Computed values

| crystal | system | functional | remark | reverse barrier [eV] |
|---|---|---|---|---|
| dangling bond on an N atom bonded to two Si, near Si$_3$N$_4$/polar-GaN interfaces | 3.3 Å into the amorphous Si3N4 from interface 2, the N face, (000-1), of GaN against Si3N4, total charge 0, reaction: N-H → bare N + H on a nearby anion | DFT-HSE06 | one path at one site in one model; not checked against measurements | 0.45 |
| regular Si-O bond near the interface of SiO2 on the polar faces of 4H-SiC | 0.1 Å into the amorphous SiO2 from interface 1, the Si face, (0001), of 4H-SiC against SiO2, total charge 0, reaction: Si-O + H2 → Si-H + H-O | DFT-r2SCAN | one path at one site in one model; not checked against measurements | 0.78 |